Compound	Symmetry	Functional	Remark	CBM effective mass [m0]
BaSb2O6	C2/m	DFT-r2SCAN	-	0.45
Na<sub>2</sub>CaPbBr<sub>6</sub>	R3, No. 146	DFT-r2SCAN	-	1.22
Mg3Hg2Te5	R3m	N12	-	0.06
Hf3SrBaSe8	Cm	vdW-DF-cx	doubtful	0.56
CdHg<sub>3</sub>F<sub>8</sub>	Pm, No. 6	PBEsol+D3(BJ)	-	0.25
CdInPSe	R3m	DFT (LDA)	-	0.04
MgInAlTe<sub>4</sub>	I-4, No. 82	rev-vdW-DF2	doubtful	0.42
K<sub>2</sub>AuLiS<sub>2</sub>	C2/m, No. 12	DFT-r2SCAN	-	0.55
Hf<sub>3</sub>TeSe<sub>5</sub>	P31m, No. 157	GAM	-	0.46
Cs<sub>2</sub>SrGe<sub>2</sub>Se<sub>2</sub>S<sub>2</sub>	C2/m, No. 12	DFT-r2SCAN	-	0.35
In2Al3P5	I-4m2	EV93	-	0.39
Cd<sub>6</sub>STe<sub>5</sub>	C222, No. 21	r²SCAN+rVV10	-	0.10
Ca<sub>2</sub>HgO<sub>3</sub>	R-3m, No. 166	DFT-PBEsol	-	0.74
Mg4Bi2O	I4/mmm	DFT-r2SCAN	doubtful: the gap is so narrow that the bands may be inverted	0.23
LuScV2O8	I-4	r²SCAN+D3(BJ)-ATM	doubtful	2.88
BiSeO	I4/mmm	SCAN	-	0.27
AlNbO<sub>4</sub>	F-43m, No. 216	DFT-HSE06	-	0.69
La<sub>2</sub>CuPS<sub>5</sub>	Ima2, No. 46	HISS	-	0.57
GeSnS2Se2	Cm	GAM	doubtful	0.51
Rb<sub>5</sub>AuO<sub>2</sub>Te	P4/mmm, No. 123	WC	-	0.52
NaAlTe<sub>2</sub>	I-42d, No. 122	MVS	doubtful	0.46
K<sub>3</sub>VSe<sub>4</sub>	I-43m, No. 217	DFT-PBEsol	-	0.98
Li<sub>3</sub>VTe<sub>4</sub>	P-43m, No. 215	DFT-r2SCAN	-	1.92
KBeSb	P63/mmc	rVV10	-	0.49
CsYBiH	P3m1, No. 156	DFT-HSE06	doubtful	1.74
MgGaAsO	Pca2<sub>1</sub>, No. 29	DFT-r2SCAN	-	0.20
InAl<sub>3</sub>N<sub>4</sub>	Pm, No. 6	DFT (LDA)	-	0.27
Mg<sub>4</sub>ZnSe<sub>5</sub>	R-3m, No. 166	TASK	-	0.37
TiSnPtS<sub>6</sub>	R3, No. 146	rVV10	-	1.19
SrSi<sub>4</sub>O<sub>9</sub>	P-6c2, No. 188	r²SCAN+D3(BJ)-ATM	-	0.53
BeHgSn<sub>2</sub>As<sub>4</sub>	I-42m, No. 121	DFT-HSE06	-	0.04
Ba<sub>2</sub>PdH<sub>4</sub>	I4/mmm, No. 139	TASK	-	0.68